First-principles data

## Al substituting for Hf in a stack of amorphous HfO2 sandwiched between TaN(001) electrodes, with 4.8 nm⁻² of excess O, 2.7 Å from the electrode's outer plane at interface 1, at a site bonded to 1 N + 6 O, 8.0×10¹³ per cm²
LAK results
remark: one site in one model; includes a wider rearrangement of the stack; only its sign was checked against measurements
shift of the electron barrier (positive if the effective work function rises): 0.11 eV

## second intermediate in the aqueous cleavage of the Si-N bond of Si(NH2)3-NHSi(CH3)3 (a cluster model of SiCN) by water, 3 further explicit waters, in pure water, associative path; at this point: adduct
ωB97M-V/SMD//B3LYP-D4 results
Si-N Wiberg bond order (bond to the leaving group): 0.44
intrinsic atomic orbital charge on the central Si: 1.73 e
intrinsic atomic orbital charge on the leaving N: -0.92 e
Si-O Wiberg bond order (new bond): 0.74